Compound & Space group & Theory & Volume [Å³ per atom] \\
\hline
Cs4BeBi2 & R-3m & HSE06 & 53 \\